{"formula": "monoclinic Ge5Si", "sg": "Cm", "case": "Sb_{Ge} (next to 2 Ge and 2 Si), biaxial ε∥ = +1% on (001), doping level 1/25", "xc": "SevenNet-0 (machine-learned potential)", "energy of substitution [eV]": 0.4}
{"formula": "cubic In", "sg": "Im-3m", "case": "Cd_{In}, sublattice concentration 1/32", "xc": "PBE", "energy of substitution [eV]": 0.0}
{"formula": "Hf4S2Se3Te3", "sg": "P3m1", "case": "Ta substituting for Hf (site 3 of 4), 1 in 12", "xc": "MACE-MPA-0 (machine-learned potential)", "remark": "doubtful: it includes the strain energy of another functional's geometry", "energy of substitution [eV]": 1.6}
{"formula": "orthorhombic Mo3VS8", "sg": "Pmm2", "case": "Re_{Mo} (site 1 of 3), sublattice concentration 1/6", "xc": "vdW-DF-cx", "remark": "doubtful: it includes the strain energy of another functional's geometry", "energy of substitution [eV]": 1.3}
{"formula": "cubic SrF2", "sg": "Fm-3m", "case": "In_{Sr}, sublattice concentration 1/8", "xc": "PBEsol", "energy of substitution [eV]": 6.2}
{"formula": "monoclinic Cs3La3Si2I4", "sg": "Cc", "case": "Ba_{La} (site 1 of 3), sublattice concentration 1/6", "xc": "PET-OMat-S (machine-learned potential)", "energy of substitution [eV]": -0.1}
{"formula": "chalcopyrite ZnGeAs2", "sg": "I-42d", "case": "Al substituting for Zn, 1 in 8", "xc": "PBE", "energy of substitution [eV]": 0.1}
{"formula": "Rb4Pd3Ni3S8", "sg": "C2", "case": "Ga substituting for Ni (site 3 of 3), 1 in 6", "xc": "r2SCAN+rVV10", "remark": "doubtful: it includes the strain energy of another functional's geometry", "energy of substitution [eV]": 0.8}
{"formula": "SiGe", "sg": "P21/m", "case": "As substituting for Ge (next to 3 Ge and 1 Si), under +2% of biaxial strain in the (001) plane ({110} on the underlying cubic axes), 1 in 16", "xc": "r2SCAN", "remark": "doubtful: it includes the strain energy of another functional's geometry", "energy of substitution [eV]": 0.6}
{"formula": "hexagonal LiHg3", "sg": "P63/mmc", "case": "Mg_{Li}, biaxial ε∥ = +1.2% on (0001), doping level 1/6", "xc": "optB88-vdW", "remark": "doubtful: it includes the strain energy of another functional's geometry", "energy of substitution [eV]": 0.4}
{"formula": "NbSi2", "sg": "P3112", "case": "Hf substituting for Nb, 1 in 9", "xc": "PET-OMat-S (machine-learned potential)", "energy of substitution [eV]": 0.3}
{"formula": "monoclinic Li3FeN2", "sg": "C2/c", "case": "Cu_{Li} (next to 2 Fe, 4 Li and 4 N), sublattice concentration 1/12", "xc": "PBE", "energy of substitution [eV]": 1.9}
{"formula": "TiAl3", "sg": "C2/m", "case": "Na substituting for Ti, 1 in 8", "xc": "PBE", "energy of substitution [eV]": 2.5}
{"formula": "rock-salt NaCl", "sg": "Fm-3m", "case": "Br substituting for Cl, 1 in 16", "xc": "MACE-MPA-0 (machine-learned potential)", "energy of substitution [eV]": 0.4}
{"formula": "monoclinic HfZrS2Se2", "sg": "Pm", "case": "Sb_{Se} (next to 2 Hf and 1 Zr), sublattice concentration 1/8", "xc": "LDA", "remark": "doubtful: it includes the strain energy of another functional's geometry", "energy of substitution [eV]": 2.4}
{"formula": "tetragonal Ca4SiGe", "sg": "P4/mmm", "case": "P_{Ge}, sublattice concentration 1/4", "xc": "PBEsol", "energy of substitution [eV]": -1.0}
{"formula": "tetragonal Na2MoO4", "sg": "I41/amd", "case": "Nb_{Mo}, sublattice concentration 1/4", "xc": "PBE", "energy of substitution [eV]": 0.8}
{"formula": "monoclinic LaYNb2O8", "sg": "C2", "case": "Ti_{Nb} (site 2 of 2), sublattice concentration 1/4", "xc": "WC", "energy of substitution [eV]": 1.5}
{"formula": "Mg3SSeTe", "sg": "P3m1", "case": "Sb substituting for Mg (next to 1 S and 3 Se), 1 in 12", "xc": "PBEsol", "energy of substitution [eV]": 3.7}
{"formula": "orthorhombic HfSnS4", "sg": "Imma", "case": "Br_{S} (next to 2 Hf and 1 Sn), sublattice concentration 1/16", "xc": "SCAN", "remark": "doubtful: it includes the strain energy of another functional's geometry", "energy of substitution [eV]": -0.5}
{"formula": "cubic ZrN", "case": "C_{N}, sublattice concentration 1/16", "xc": "LDA", "remark": "doubtful: it includes the strain energy of another functional's geometry", "energy of substitution [eV]": 2.3}
{"formula": "marcasite-type RuAs2", "sg": "Pnnm", "case": "Ir_{Ru}, sublattice concentration 1/8", "xc": "PBE", "remark": "doubtful: it includes the strain energy of another functional's geometry", "energy of substitution [eV]": 0.2}
{"formula": "ScZnAlO4", "sg": "R3m", "case": "In substituting for Sc, 1 in 4", "xc": "optB88-vdW", "remark": "doubtful: it includes the strain energy of another functional's geometry", "energy of substitution [eV]": 5.7}
{"formula": "3C-SiC", "sg": "F-43m", "case": "N substituting for C, 1 in 27", "xc": "WC", "remark": "doubtful: it includes the strain energy of another functional's geometry", "energy of substitution [eV]": -0.9}
{"formula": "BaCd11", "sg": "I41/amd", "case": "Hg substituting for Cd (site 2 of 3), 1 in 22", "xc": "SevenNet-0 (machine-learned potential)", "energy of substitution [eV]": 0.0}
{"formula": "orthorhombic Si4C3Ge", "sg": "Pmm2", "case": "Ga_{Si} (next to 2 C), sublattice concentration 1/16", "xc": "TPSS", "remark": "doubtful: it includes the strain energy of another functional's geometry", "energy of substitution [eV]": -0.7}
{"formula": "monoclinic YNbO4", "sg": "P2/c", "case": "Ca_{Y}, sublattice concentration 1/4", "xc": "PBEsol", "energy of substitution [eV]": 4.1}
{"formula": "rhombohedral Al4PAsSb2", "sg": "R3m", "case": "Ge_{P}, sublattice concentration 1/4", "xc": "PET-OMat-S (machine-learned potential)", "energy of substitution [eV]": 1.3}
{"formula": "monoclinic MgCdZn2O4", "sg": "Pm", "case": "Ga_{Cd} (site 1 of 2), sublattice concentration 1/4", "xc": "PBE", "remark": "doubtful: it includes the strain energy of another functional's geometry", "energy of substitution [eV]": -1.5}
{"formula": "Zr2CN", "sg": "R-3m", "case": "Ti substituting for Zr, 1 in 14", "xc": "PBEsol", "energy of substitution [eV]": 0.5}
{"formula": "rhombohedral InGaPSb", "sg": "R3m", "case": "Cd_{Ga}, sublattice concentration 1/7", "xc": "PBE", "energy of substitution [eV]": -0.3}
{"formula": "monoclinic Ca2ZnGe3H2", "sg": "Pm", "case": "Rb_{Ca} (site 1 of 2), sublattice concentration 1/8", "xc": "PET-OMat-S (machine-learned potential)", "energy of substitution [eV]": 1.8}